SrPtAl in Pnma, (101) surface by DFT (r2SCAN) => surface energy 0.6 J/m²
trigonal PtKRbGe in P3m1, trigonal, (11-20) slab by r2SCAN+rVV10 => surface energy 0.4 J/m²
Sc2Ru in I4/mcm, (110) surface by DFT (PBE) => surface energy 1.4 J/m²
orthorhombic Pd4NaCsAs4 in Amm2, orthorhombic, (100) slab by DFT (r2SCAN) => surface energy 0.3 J/m²
rock-salt AlN, (100) slab by r2SCAN+rVV10 => surface energy 1.8 J/m²
monoclinic Pd6Ba2Sb in C2/m, monoclinic, (100) slab by DFT (r2SCAN) (remark: perhaps lowered by a distortion) => surface energy 0.8 J/m²
monoclinic CuPtPd in C2/m, monoclinic, (110) slab by DFT (r2SCAN) => surface energy 1.9 J/m²
orthorhombic PtGe2 in Pnnm, orthorhombic, (011) slab by DFT (PBE) => surface energy 0.9 J/m²